First-principles data

PtAl (P213), free-standing 1.69 nm thick (111) film, 24 atomic layers, unlike faces with the top one Pt-terminated and cut 0.87 Å above the next Al layer, 300 K, current along [1-21] / DFT (r2SCAN) (remark: not checked against measurements) / ballistic-limit G/W (chemical potential shift Δμ = -0.2 eV): 4.69 G₀/nm / ballistic-limit G/W (chemical potential shift Δμ = -0.1 eV): 5.24 G₀/nm / ballistic-limit G/W (chemical potential shift Δμ = +0.1 eV): 4.02 G₀/nm / ballistic-limit G/W (chemical potential shift Δμ = +0.2 eV): 3.69 G₀/nm
amorphous Ga2O3, O atom (neighbours Ga at 1.83 Å (which has 5 O), Ga at 1.83 Å (5 O), Ga at 1.95 Å (5 O)), sample 1, generated by quenching, no defect introduced, smeared by 1 eV, energy axis anchored to the peak position measured for ZnO / r²SCAN with half a core hole (remark: not checked against measurements; a learned potential made the glass) / O K-edge XAS peak cross-section (1st of 4 peaks): 1.12 Mb / maximum cross-section σ_max of O K-edge absorption peak 2 of 4: 1.02 Mb / absolute height of the 3rd of 4 oxygen K-edge absorption peaks: 0.93 Mb / O K-edge XAS peak cross-section (peak 4 of 4): 0.64 Mb
Cu self-diffusion along the coincidence interface of Cu(111) with W(110), 10:8 coincidence cell, rotation angle 5.3°, W strained by -0.3% and -2.3% / RPBE (remark: the same calculation in r2SCAN missed its lab check; an idealized interface) / E_f(V_Cu): 0.92 eV / SIA formation energy of Cu: 2.14 eV
argutite (GeO2), vacant O site neighboring a vacant O site, minimum-energy configuration at every charge state / hybrid DFT (HSE06) (remark: not checked against measurements) / lowest principal value of the force dipole tensor at defect charge q = 0 (positive when it dilates the crystal): -7.3 eV / intermediate eigenvalue of the elastic dipole tensor in charge state 0 (positive for lattice expansion): 4.8 eV / highest principal component of the elastic dipole tensor, P_max (charge state 0, positive for expansion of the host): 10.0 eV
vacuum-separated Hf0.5Zr0.5O2 (101) slab containing 8 cation planes and constructed from the non-centrosymmetric orthorhombic structure (space group Pca2_1), polar c axis, alternating Hf and Zr planes, 1×2 supercell, 1 OH⁻ adsorbed on the positive surface and 1 H⁺ on the negative surface per 74 Å² cell / LDA on r²SCAN+rVV10 geometries (remark: not checked against measurements; sensitive to the arrangement of H) / vacuum level of the positively polarized surface relative to the negatively polarized surface: -0.60 eV
α-quartz SiO2 (P3221), interstitial N atom, defect charge 0, electron spin 1/2, point symmetry ~C1 / DD-PBE0 on HSE06 geometries / net spin magnetization summed over all N sites: 0.35 electrons / net spin magnetization summed over all O sites: 0.64 electrons / net spin magnetization summed over all Si sites: 0.02 electrons
amorphous phase of InGaZnO4 (270 K/ps quench), In atom (bonded to 4 O; 2.84 Å from the defect) at an O vacancy holding two H (charge +2; as one H on metal and a hydroxyl; the missing O was bonded to 2 Ga and 1 Zn; nearest metals Ga at 1.8 Å, Zn at 1.9 Å, Ga at 2.4 Å, In at 2.8 Å and Zn at 3.6 Å) / DFT (r2SCAN) (remark: such values missed their lab check, which had only other elements; a learned potential made the glass; includes a lasting rearrangement of the glass) / indium-115 quadrupolar coupling C_Q: 199 MHz / electric field gradient asymmetry parameter: 0.42
zinc blende InAs, interstitial Cl atom / DD-RSH-CAM + a hydrogenic model with r²SCAN's band mass (remark: a lower state may be missing; spin-orbit coupling matters here, and is left out; this method missed its lab check) / (0/+) CTL above the VBM: 0.53 eV / (0/+) CTL below the CBM: 0.00 eV
Ga-doped polar orthorhombic ZrO2 (Pca2₁) with Ga on 6.25% of cation sites and charge-compensating vacancies on 1.56% of O sites, film orientation (001), -3% biaxial strain, Zr30Ga2O63 simulation cell, one quasi-random structure / HSE06 on r²SCAN+rVV10 geometries (remark: not checked against measurements) / calculated bandgap (counting any defect levels): 5.27 eV
Cl_Se in free-standing monolayer 1T-ZrSe2 / r²SCAN+rVV10 (remark: a shallow level, mostly set by the cell's size; depends on the cell's size; such values missed their lab check) / (0/+) CTL above the VBM: 0.68 eV / (0/+) CTL below the CBM: 0.16 eV / (+1/0) transition level referenced to vacuum: -5.31 eV
amorphous In-Ga-Zn oxide (In:Ga:Zn = 2:1:1), O atom (bonded to 2 In and 1 Ga at 1.85 to 2.07 Å), defect-free, quenched sample 1 / LAK on r²SCAN geometries (remark: such values missed their lab check; a learned potential made the glass) / C_Q(¹⁷O): 4.36 MHz
amorphous In-Ga-Zn oxide (In:Ga:Zn = 3:1:2), O atom (bonded to 1 In and 2 Zn at 1.87 to 2.07 Å), defect-free, quenched sample 5 / DFT (r2SCAN) (remark: such values missed their lab check; a learned potential made the glass) / C_Q(¹⁷O): 4.82 MHz / electric field gradient asymmetry parameter: 0.44
NH3(ads) on clean Mo(110), molecular adsorption, coverage 0.89 nm⁻² / vdW-DF2 (remark: the same calculation in r2SCAN+rVV10 missed its lab check) / adsorption energy (negative if bound): -0.87 eV
splitting of adsorbed Ta(NH2)I2 into adsorbed Ta(NH)I2 and one hydrogen adatom on the nitrogen-terminated (10-11) plane of epsilon-phase TaN / rev-vdW-DF2 (remark: this method missed its lab check) / ETS − EIS, with the adsorbed reactant as initial state: 0.61 eV
wurtzite AlN with Ca on 8.33% of the cation sites and Hf on 8.33% of the cation sites, stress-free, one quasi-random Al40Ca4Hf4N48 cell / hybrid DFT (HSE06) (remark: the same calculation in r2SCAN+rVV10 missed its lab check) / kt2 (electromechanical coupling): 9.9 %
thermal ALD of ruthenium films on Ru(10-11) from RuO4, with Si2H6 as the second reactant, doses: 10 Pa for 2 s then 100 Pa for 10 s, with 5 s purges / a mean-field microkinetic model on r²SCAN+rVV10//rev-vdW-DF2 (worse than guessing on published processes) (remark: this model missed its lab check; no growth of Ru, with solid SiO2 favoured; that may be false, as this functional puts deposition too far uphill) / net areal density of Ru atoms added per cycle at 100 °C: 0.00 atoms/nm² / net areal density of Ru atoms added per cycle at 200 °C: 0.00 atoms/nm² / net areal density of Ru atoms added per cycle at 300 °C: 0.00 atoms/nm² / net areal density of Ru atoms added per cycle at 400 °C: 0.084 atoms/nm²